Computed values

HfCs₂Br₄Cl₂ in No. 12 | r2SCAN+rVV10 | mean Bader basin volume V_Bader of Cs 37.1 Å3 | mean Bader basin volume V_Bader of Hf 12.1 Å3 | mean Bader basin volume V_Bader of Br 36.6 Å3 | mean Bader basin volume V_Bader of Cl 31.8 Å3